First-principles data

formula; symmetry; case; measured; theory; remark; result
Ga2PSb; P-4m2; P-4m2 atomic arrangement with 50% mixed pairs; -; HSE06@PBE; -; calculated minimum vertical band gap 0.801 eV
titanium vanadium silicide (Ti3VSi4); Pmmm; +2.4% [100] uniaxial strain, lateral dimensions fixed; -; PET-OMat-S (machine-learned potential); -; "ΔE vs. the undeformed cell 5.752 meV/atom; uniaxial stress (+ tensile, − compressive) 5.122 GPa"
magnesium cadmium oxide (MgCd4O5); R3m; -; -; MACE-MPA-0 (machine-learned potential); -; bulk modulus K 92 GPa
magnesium zinc oxide (Mg3Zn2O5); R-3m; -; -; MACE-MPA-0+D3(BJ) (machine-learned potential); -; atomic volume 9.6 Å^3/atom
B2 AlNi; Pm-3m; (001)-plane biaxial strain: +1.5%, cell clamped out of plane; -; PBEsol; -; "average nearest-neighbor distance 2.504 Å; shortest Al–neighbor distance in the first coordination shell 2.504 Å; longest center-to-vertex distance in the Al coordination polyhedron 2.504 Å"
C3Si5; Pm; uniaxial [100] strain of -1%; -; GFN1-xTB (tight binding); -; atomic volume 13.7 Å^3/atom
strontium titanium ruthenium oxide (Sr2TiRuO6); I4/m; -; -; r2SCAN; -; "D(EF) 0.221 states/eV per atom; spin polarization near the Fermi level -100 %; max. atomic spin moment ms 1.136 μ_B"
ferroelectric LiTaO3; R3c; +1.5% uniaxial strain along [11-20]; -; PBEsol; doubtful; mh* (harmonic average over directions) 2.132 m0
NiAs-type AlP; P6_3/mmc; under biaxial strain of -0.5% in the (0001) plane; -; LDA; without LO-TO splitting; highest-frequency Γ mode without LO–TO splitting 427 1/cm
O6Pd3Te; R3; -; -; CHGNet 0.3.0 (machine-learned potential); doubtful: it relaxed to a cell whose proportions differ from the given one's by over 8%; "elastic stiffness constant C11 189.8 GPa; elastic stiffness constant C12 187.0 GPa; elastic stiffness constant C13 126.3 GPa; elastic stiffness constant C33 153.2 GPa; elastic stiffness constant C44 5.91 GPa"
indium aluminum nitride (In3AlN4); Pm; uniaxial [010] strain of -1.5%; -; PBE; -; "longest center-to-vertex distance in the In coordination polyhedron 2.240 Å; average lateral strain 0.409 %"
KLiMnS2; I-4m2; -; -; PBEsol; not the ground state; ΔEf -1.01 eV/atom
cubic diamond (C); -; -; band gap 5.45 eV (diamond); PBE; -; calculated E_gap 4.12 eV
platinum cadmium germanide (Pt3Cd3Ge2); Pmm2; keeping the Pt3Cd3In2 lattice; -; PBEsol; -; calculated E_gap 0.00 eV
Bi4Sb2Te9; C2/m; under biaxial strain of +3% in the (001) plane; -; PBE+D3(BJ); -; "ΔE vs. the undeformed cell 11.29 meV/atom; average of the two in-plane principal stresses (tension taken as positive) 1.770 GPa"
Na3LiS4; P-3m1; -2.4% biaxial strain in the (0001) plane; -; PET-MAD-S 1.6+D3(BJ) (machine-learned potential); -; "ΔE vs. the undeformed cell 6.757 meV/atom; average of the two in-plane principal stresses (tension taken as positive) -2.374 GPa"